I4/m Nb4N5(001) on Fm-3m ScN(100) / r2SCAN+rVV10 / shortest distance across: 2.16 Å / interface dipole: -0.15 eV
Ga in place of Si at the interface of WSi2(110) on Si(001), 1.12×10¹⁴ per cm² / HSE06 (remark: an idealized interface; the same calculation in r2SCAN failed its lab check) / electron barrier: 0.76 eV / hole barrier: 0.39 eV
largely disordered Zr₃Tc/a-Al₂O₃ interface, interfacial oxygen 7 nm⁻² / r2SCAN with HSE06 band edges (remark: a learned potential made the glass; doubtful) / hole barrier: 5.251 eV
AlP–In₀.₀₆₂₅Al₀.₅₆₂₅Ga₀.₃₇₅P heterointerface, coherently strained to (001)-oriented Al₀.₅₆₂₅Ga₀.₄₃₇₅P / HSE06 + spin-orbit coupling / electron barrier from the first layer into the second: 0.266 eV / hole barrier from the first layer into the second: -0.302 eV / computed first layer's gap: 2.231 eV / computed second layer's gap: 2.194 eV
R-3m Bi2Se3(0001) on P-3m1 La2O2Se(0001) / r2SCAN+rVV10 / work of separation: 0.41 J/m² / shortest distance across: 3.38 Å / interface dipole: 0.19 eV
film of Sb₂Te(0001) on KLuS₂(101̄1) / r2SCAN+rVV10 (remark: this method failed a lab check: work of separation) / work of separation: 0.24 J/m²
film of InGaP₂(100) [zincblende (110)] on CrN(100) / r2SCAN+rVV10 / work of separation: 0.93 J/m² / shortest distance across: 2.34 Å / interface dipole: 0.70 eV
P4/nmm InBi(102) on C2/c Nb2O5(100) / r2SCAN+rVV10 with HSE06 band edges (remark: this method failed a lab check: a barrier's change between two metals on one substrate) / electron barrier: 0.18 eV / hole barrier: 3.92 eV